Computed values

Formula, System, Method, Remark, Most stable defect charge state with the Fermi energy at the amorphous ZrO2 valence-band edge [e], Stable defect charge for the Fermi level at the bottom of the conduction band of amorphous ZrO2 [e]
O interstitial near the amorphous ZrO2/amorphous Al2O3 interface, "4.3 Å into the amorphous ZrO2 from interface 1, bonded to 1 O + 2 Zr at charge +2, bonded to 3 Zr at charge -2", TASK, one site in one model; shallow levels aren't counted; its depth differs with its charge, 0.00, -2